DFT results

## PbSr3S4 in Pm-3m
PET-OMAD-S (machine-learned potential) results
v_t (polycrystal): 2.530 km/s
Debye temperature Θ_D from the average sound velocity: 281.0 K

## Nb3IrPd2 in P4/mmm
HSE06 results
atomic volume: 15.9 Å3/atom

## Hf2YN3 in I4/mmm
rev-vdW-DF2 results
remark: doubtful: the pseudopotential, basis or grid may have caused an error
ΔE_f: -1.93 eV/atom

## MgLiSb in P63mc
PBEsol results
atomic volume: 23.6 Å3/atom